compound, symmetry, case, theory, result
Ir₅Ni₃, "I4̄m2, #119", -2.4% biaxial strain parallel to (001), TM, DOS within ~0.2 eV of EF 1.466 states/eV per atom
NbMoRuCo3, R3m, -, r2SCAN, cell volume per atom 13 Å³/atom
In2BiTe, P4/mmm, -, PET-OMat-S (machine-learned potential), cell volume per atom 32 Å³/atom
C₁₀H₆O₆, "C2/c, #15", at 1 GPa, r2SCAN+D3(BJ), crystal density 1.816 g/cm^3; average distance from each atom to its closest neighbor 1.172 angstrom; maximum distance from H to its first-shell neighbors 1.076 angstrom
CaAg6Ge2, P4/mmm, -, HSE06, bulk modulus 75 GPa
TiSn₂O₆, "P3̄1m, #162", -, r2SCAN-L, cell volume per atom 11 Å³/atom
RhSbS, Pmn21, +0.75% uniaxial strain along [100], r2SCAN, "strain energy per atom 0.427 meV atom⁻¹; σ (uniaxial, tension positive) 1.024 GPa"
C40 VSi₂, "P6₂22, #180", "ε = +2% along [0001], all other strain components zero", r2SCAN, "DOS within ~0.2 eV of EF 0.581 states/eV per atom; σ (uniaxial, tension positive) 8.780 GPa"